DFT results

Task: estimate the DFT-r2SCAN result for the (111) Hf8Sn7O32C surface (Fmmm, no. 69) (remark: perhaps lowered by a distortion).
Answer: surface energy 0.71 J/m^2